First-principles data

Lu2CoRuGa2 [Pmc21], (011) surface | r2SCAN meta-GGA (remark: on the second side of (011), next to Co, Ga and Lu) | barrier to splitting adsorbed N2 in r2SCAN: 1.01 eV | energy of N2's fragments side by side in r2SCAN: -1.96 eV
Ti5AlGeSi8 [P-1], (001) surface | r2SCAN meta-GGA (remark: on (001), next to Si and Ti) | barrier to splitting adsorbed N2 in r2SCAN: 0.65 eV | transition-state energy for splitting N2 in r2SCAN: -0.02 eV | energy of N2's fragments side by side in r2SCAN: -1.40 eV